Calculated properties

Q: What does r2SCAN+D4 give for a neutral vacancy on the Na sublattice in orthorhombic Na2HgBr4 (Cmmm, orthorhombic) (simulation box of 28 atoms)?
A: The total spin magnetic moment of the cell is 1 Bohr magnetons and the maximum local spin moment is 0.092 Bohr magnetons.

Task: estimate the PBEsol result for a neutral vacancy on the Si sublattice in tetragonal SnGeSi2O8 (P-4, tetragonal) (simulation box of 48 atoms).
Answer: total spin magnetic moment of the cell 4 Bohr magnetons and maximum local spin moment 0.908 Bohr magnetons

Task: estimate the AM05+SOC result for a substitutional Ni impurity at the Ge site in alpha-quartz germanium dioxide (doped with 16.7% nickel).
Answer: total spin magnetic moment of the cell 3.995 Bohr magnetons, maximum local spin moment 1.973 Bohr magnetons and maximum on-site orbital magnetic moment (absolute value) 0.102 Bohr magnetons

Q: What does HSE06 give for a substitutional Sr impurity at the Yb site in zircon-type ytterbium orthovanadate (1-in-6 replacement)?
A: The total spin magnetic moment of the cell is 5.998 Bohr magnetons and the maximum local spin moment is 1.196 Bohr magnetons.

Task: estimate the r²SCAN result for a substitutional Si impurity at the P site in monoclinic K3CaHP2O8 (C2/m, monoclinic) (1-in-8 replacement).
Answer: total spin magnetic moment of the cell 1 Bohr magnetons and maximum local spin moment 0.245 Bohr magnetons

Task: estimate the r2SCAN+rVV10 result for a substitutional Cd impurity at the In site (site 2 of 2) in monoclinic TlIn4I5 (C2/m, monoclinic) (1-in-12 replacement).
Answer: total spin magnetic moment of the cell 1 Bohr magnetons and maximum local spin moment 0.447 Bohr magnetons

Task: estimate the r2SCAN+D4 result for a neutral vacancy on the Ag sublattice in tetragonal Cs5AgO2Te (P4/mmm, tetragonal) (simulation box of 36 atoms).
Answer: total spin magnetic moment of the cell 1 Bohr magnetons and maximum local spin moment 0.311 Bohr magnetons

Q: What does r2SCAN+rVV10 give for a substitutional Al impurity at the Sn site in rhombohedral Sr4HgSn2 (R-3m, rhombohedral) (1-in-8 replacement) (remark: doubtful)?
A: The total spin magnetic moment of the cell is 0.998 Bohr magnetons and the maximum local spin moment is 0.304 Bohr magnetons.